Simulation summary

Pb3O4 [Pbam], at p = 6 GPa | DFT-HSE06 | longest Pb–X distance (X = first-shell neighbor): 2.801 Å | ΔV/V: -11.36 %
Pb4Zn2Se3Te3 [C2/m], at 1.5 GPa | DFT-r2SCAN | longest Pb–X distance (X = first-shell neighbor): 3.413 Å | ΔV/V: -5.195 %
Pb5HgSe6 [C2/m], -1.5% biaxial strain in the (001) plane | DFT-HSE06 | longest Pb–X distance (X = first-shell neighbor): 3.194 Å | lattice strain perpendicular to the (001) planes: 1.613 %
PbSnGe4Si10 [Amm2], (010) in-plane biaxial strain of -0.75% | DFT-r2SCAN | longest Pb–X distance (X = first-shell neighbor): 2.608 Å | lattice strain perpendicular to the (010) planes: 0.361 %
In2PbCl2Br2 [C2/m], -1.2% biaxial strain in the (001) plane | r²SCAN+rVV10 | longest Pb–X distance (X = first-shell neighbor): 3.010 Å | lattice strain perpendicular to the (001) planes: 1.534 %
Sn2PbBaO6 [Pmm2], (010) in-plane biaxial strain of -4.5% | DFT-r2SCAN | longest Pb–X distance (X = first-shell neighbor): 2.664 Å | lattice strain perpendicular to the (010) planes: 3.281 %
PbTlI3 [Cmcm] | DFT-r2SCAN | longest Pb–X distance (X = first-shell neighbor): 3.250 Å
Pb3STe2 [Immm], (010) in-plane biaxial strain of +1.5% | DFT-HSE06 | longest Pb–X distance (X = first-shell neighbor): 3.319 Å | lattice strain perpendicular to the (010) planes: -0.245 %